When CuPt$_{12}$Co$_{3}$ [P4/mmm] is calculated with r²SCAN, the avg. Bader charge (Co) is 0.79 e, the avg. Bader charge (Pt) is -0.24 e and the avg. Bader charge (Cu) is 0.49 e.
When PaNa$_{2}$Rb$_{2}$Se$_{4}$ [C2/m] is calculated with r2SCAN+rVV10, the avg. Bader charge (Rb) is 0.80 e, the avg. Bader charge (Na) is 0.80 e, the avg. Bader charge (Pa) is 2.10 e and the avg. Bader charge (Se) is -1.33 e.
When PtNi$_{2}$Ge [Cmcm] is calculated with r²SCAN, the avg. Bader charge (Ni) is 0.09 e, the avg. Bader charge (Pt) is -0.54 e and the avg. Bader charge (Ge) is 0.37 e.
When FePS [Pmn2$_{1}$] is calculated with r²SCAN, the avg. Bader charge (Fe) is 0.63 e, the avg. Bader charge (P) is 0.01 e and the avg. Bader charge (S) is -0.64 e.